First-principles data

When In<sub>2</sub>O<sub>3</sub> in Pbcn (+3.6% shear strain between [001] and [010]) is calculated with LDA, the E<sub>strain</sub> is 2.887 meV per atom and the shear stress is 2.105 GPa.

When Cs<sub>3</sub>SO<sub>4</sub>H in P-43m (-1% uniaxial strain along [111]) is calculated with PET-OMat-S (machine-learned potential), the E<sub>strain</sub> is 0.208 meV per atom and the uniaxial stress σ (positive in tension) is -0.285 GPa.

When 211 MAX phase Nb<sub>2</sub>AlC (+2.4% uniaxial strain along [11-20]) is calculated with PET-MAD-S 1.6 (machine-learned potential), the E<sub>strain</sub> is 6.261 meV per atom and the uniaxial stress σ (positive in tension) is 5.662 GPa.

We ran r2SCAN on Ba<sub>2</sub>TiSnO<sub>6</sub> in P4/mmm (+1.5% uniaxial strain along [001]) and found that its E<sub>strain</sub> is 2.075 meV per atom and its uniaxial stress σ (positive in tension) is 3.546 GPa.

When K<sub>3</sub>In<sub>2</sub>Br<sub>5</sub> in I4/mmm (-1.2% biaxial strain in the (100) plane) is calculated with PET-OMat-S (machine-learned potential), the E<sub>strain</sub> is 0.907 meV per atom and the average in-plane stress (σ<sub>xx</sub> + σ<sub>yy</sub>)/2 (tensile > 0) is -0.325 GPa.

We ran r2SCAN on K4Na2SbBi in P-6m2 (-3.6% uniaxial strain along [1-100], other dimensions held) and found that its E<sub>strain</sub> is 5.692 meV per atom and its uniaxial stress σ (positive in tension) is -1.331 GPa.

We ran PET-MAD-S 1.6 (machine-learned potential) on orthorhombic La<sub>2</sub>CuO<sub>4</sub> (+3% uniaxial strain along [010]) and found that its E<sub>strain</sub> is 6.273 meV per atom and its uniaxial stress σ (positive in tension) is 4.904 GPa.

We ran PBEsol on Ca<sub>2</sub>Au<sub>4</sub>Zn<sub>3</sub>Ga in P-4m2 (-4.5% uniaxial strain along [110], other dimensions held) and found that its E<sub>strain</sub> is 14.49 meV per atom and its uniaxial stress σ (positive in tension) is -5.783 GPa.

When SrMgSi in Pnma (-1% uniaxial strain along [100]) is calculated with PET-MAD-S 1.6 (machine-learned potential), the E<sub>strain</sub> is 0.743 meV per atom and the uniaxial stress σ (positive in tension) is -0.931 GPa.

We ran MACE-MPA-0 (machine-learned potential) on Ta<sub>3</sub>W<sub>2</sub>Mo<sub>3</sub> in Pmmm (+1% biaxial strain in the (001) plane) and found that its E<sub>strain</sub> is 5.479 meV per atom and its average in-plane stress (σ<sub>xx</sub> + σ<sub>yy</sub>)/2 (tensile > 0) is 5.173 GPa.

We ran r²SCAN+D3(BJ) on ZrSe2O6 in P-3m1 (+3% biaxial strain in the (0001) plane) (remark: doubtful) and found that its E<sub>strain</sub> is 15.85 meV per atom.

When C<sub>4</sub>H<sub>8</sub>N<sub>10</sub>O<sub>8</sub> in P-1 (+3% biaxial strain in the (001) plane) is calculated with r²SCAN+D3(BJ), the E<sub>strain</sub> is 1.688 meV per atom and the average in-plane stress (σ<sub>xx</sub> + σ<sub>yy</sub>)/2 (tensile > 0) is 0.922 GPa.

When AlB<sub>4</sub>N<sub>5</sub> in I-4m2 (-1% biaxial strain in the (100) plane) is calculated with PBEsol, the E<sub>strain</sub> is 3.794 meV per atom and the average in-plane stress (σ<sub>xx</sub> + σ<sub>yy</sub>)/2 (tensile > 0) is -9.053 GPa.

When PdPbI<sub>6</sub> in R-3m (+0.75% biaxial strain in the (0001) plane) is calculated with r2SCAN, the E<sub>strain</sub> is 0.249 meV per atom and the average in-plane stress (σ<sub>xx</sub> + σ<sub>yy</sub>)/2 (tensile > 0) is 0.115 GPa.

When AgCu<sub>4</sub>NiSn<sub>2</sub> in Pmm2 (-3% uniaxial strain along [010], other dimensions held) is calculated with MACE-MPA-0 (machine-learned potential), the E<sub>strain</sub> is 6.044 meV per atom and the uniaxial stress σ (positive in tension) is -4.638 GPa.

When Ag<sub>3</sub>PSe<sub>4</sub> in Pmn2<sub>1</sub> (+1.5% biaxial strain in the (001) plane) is calculated with PET-OMat-S+D3(BJ) (machine-learned potential), the E<sub>strain</sub> is 2.580 meV per atom and the average in-plane stress (σ<sub>xx</sub> + σ<sub>yy</sub>)/2 (tensile > 0) is 1.163 GPa.